Simulation summary

When a surface O atom (bonded to Ti, and to Ti of the adsorbate; accepting an H bond from O; level with the adsorbate-free surface's top heavy atom; one of 2 alike) beside the adsorbed product of the step O-H* + O-Ti(C5Me5)(OMe)2* → (O)2Ti(C5Me5)(OMe)* + MeOH (earlier: Ti(C5Me5)(OMe)3 binds at O-H and loses OMe as MeOH) on OH-terminated anatase TiO₂(001) (4.7 terminal OH nm⁻²) (coverage 0.78 × 10¹⁴ cm⁻²) is calculated with r2SCAN+rVV10 (remark: the real surface's full reconstruction is left out; the product may have lower forms), the bond length O-Ti is 1.82 Å, the bond length O-Ti (to the adsorbate) is 1.91 Å and the hydrogen-bond length from H to its acceptor (accepted from O) is 1.60 Å.